According to HSE06, a dangling bond of Si3≡C• type near the SiO2 interface with both polar faces of 4H-SiC (model 4) (0.9 Å into the 4H-SiC from interface 2, the C face, (000-1), of 4H-SiC against SiO2) (remark: one site in one model; this method failed its lab check) has a thermodynamic charge-state transition energy (0/-1) measured from the valence band top of 4H-SiC of 1.77 eV.